DFT results

- hydroxylated w-ZnO(0001) with 5.6 bridging OH nm⁻², reaction aniline → NHPh* + H* (by N-H scission), surface cell area 1.08 nm², p = 10 Pa: transition-state theory on r²SCAN+rVV10 (remark: this method missed its lab check on sticking probabilities; includes a rearrangement of the surface; the polar slab has an unscreened field; the product can fall back, so it assumes a further step that takes 1 s) lg(r_net / s⁻¹) per site, competing pathways excluded, T = 150 °C -3.5, lg(r_net / s⁻¹) per site, competing pathways excluded, T = 250 °C -2.9, lg(r_net / s⁻¹) per site, competing pathways excluded, T = 350 °C -3.7, lg(r_net / s⁻¹) per site, competing pathways excluded, T = 450 °C -5.1
- ScAl7N8 (Cm), As on N's site, an ordered alloy, on the 2a site with 4 Al neighbours at a mean 1.94 Å: r2SCAN r_min(As–Al), charge state q = 0 2.27 angstrom, Δr(As) from the lattice site, q = 0 0.06 angstrom
- underdense amorphous InGaZnO4 of density 5.24 g/cm³, In atom (bonded to 5 O; 3.80 Å from the defect) at an O vacancy (charge 0; the missing O was bonded to 2 In, 1 Ga and 1 Zn; nearest metals Ga at 1.6 Å, Zn at 1.7 Å, In at 2.5 Å, In at 3.2 Å and Ga at 3.8 Å): HSE06 on r²SCAN geometries (remark: such values missed their lab check, which had only other elements; a learned potential made the glass) ¹¹⁵In quadrupole coupling C_Q (eQV_zz/h) 230 MHz
- amorphous In-Zn oxide (In:Zn = 1:2), O atom (bonded to 3 In and 1 Zn; 3.30 Å from the defect) at an O vacancy holding two H (charge +2; as one H on metal and a hydroxyl; the missing O was bonded to 2 In and 2 Zn; nearest metals Zn at 1.9 Å, In at 2.0 Å, In at 2.3 Å, Zn at 3.0 Å and Zn at 3.5 Å): r2SCAN (remark: such values missed their lab check; a learned potential made the glass) C_Q(¹⁷O) 2.47 MHz, EFG tensor asymmetry 0.43